DFT results

With DFT (LDA), we obtain for hcp Zr (biaxial ε∥ = -3.6%, (0001) plane) an average DOS within approximately ±0.2 eV of the Fermi level of 1.069 states/eV per atom, an average Fermi velocity of 3.690 10⁵ m/s, a strain energy of 23.46 meV per atom and a ⟨σ∥⟩ (tension positive) of -4.305 GPa.
With DFT-PBE, we obtain for HfGeSi in No. 43 (at the lattice parameters of TiGeSi) an average DOS within approximately ±0.2 eV of the Fermi level of 0.287 states/eV per atom.
Calculations on TaNbTe5 in No. 6 with DFT (LDA) yield an average DOS within approximately ±0.2 eV of the Fermi level of 0.731 states/eV per atom.
Calculations on Mn2PdCdSb2 in No. 160 (at the lattice parameters of Mn2NiCdSb2) with DFT-PBEsol yield an average DOS within approximately ±0.2 eV of the Fermi level of 0.544 states/eV per atom, a spin polarisation of the electronic states near the Fermi level of -23.24 % and a largest atomic spin magnetic moment of 3.607 μB.
With DFT-PBE, we obtain for SbTe4 in P4/mcc (remark: doubtful) an average DOS within approximately ±0.2 eV of the Fermi level of 0.347 states/eV per atom.
With DFT-r2SCAN, we obtain for SiSn in No. 156 an average DOS within approximately ±0.2 eV of the Fermi level of 0.148 states/eV per atom.
Calculations on Al2Ru in No. 225 (at the lattice parameters of Al2Cu) with BLYP yield an average DOS within approximately ±0.2 eV of the Fermi level of 0.424 states/eV per atom and an average Fermi velocity of 7.492 10⁵ m/s.
Calculations on NiAs2 in No. 225 with DFT (LDA) yield an average DOS within approximately ±0.2 eV of the Fermi level of 0.301 states/eV per atom and an average Fermi velocity of 5.549 10⁵ m/s.
With DFT-PBE, we obtain for LiMgSn in No. 194 an average DOS within approximately ±0.2 eV of the Fermi level of 0.383 states/eV per atom.
Calculations on HfZrSe2Te2 in Pm (+2% uniaxial strain along [010]) with PBE+D3(BJ) yield an average DOS within approximately ±0.2 eV of the Fermi level of 0.188 states/eV per atom, a strain energy of 2.524 meV per atom and a uniaxial stress (tension positive) of 1.571 GPa.
With DFT-r2SCAN, we obtain for NbSeTe in P63mc an average DOS within approximately ±0.2 eV of the Fermi level of 0.954 states/eV per atom.
When Co2MnGa (Fm-3m) is measured, the ordered moment is 3 μB (L21, for Mn). With DFT-PBEsol, we obtain for Heusler Co2MnGa in No. 225 an average DOS within approximately ±0.2 eV of the Fermi level of 0.543 states/eV per atom, an average Fermi velocity of 1.920 10⁵ m/s, a spin polarisation of the electronic states near the Fermi level of 76.17 %, a largest atomic spin magnetic moment of 2.659 μB, a direction-averaged Drude plasma frequency of 2.158 eV and a ρ × λ (directional average) of 26.03 10⁻¹⁶ Ω m².
With DFT (LDA), we obtain for WBiI in No. 187 (at 4 gigapascals) an average DOS within approximately ±0.2 eV of the Fermi level of 0.872 states/eV per atom.
With DFT-PBE, we obtain for SrZrGaSb in Amm2 an average DOS within approximately ±0.2 eV of the Fermi level of 0.652 states/eV per atom and an average Fermi velocity of 3.418 10⁵ m/s.
With DFT-PBEsol, we obtain for osbornite (TiN) an average DOS within approximately ±0.2 eV of the Fermi level of 0.406 states/eV per atom and an average Fermi velocity of 7.282 10⁵ m/s.
With DFT (LDA), we obtain for TiTaCo6 in No. 123 (biaxial ε∥ = +4.5%, (100) plane) an average DOS within approximately ±0.2 eV of the Fermi level of 1.347 states/eV per atom, a spin polarisation of the electronic states near the Fermi level of -39.82 % and a largest atomic spin magnetic moment of 0.922 μB.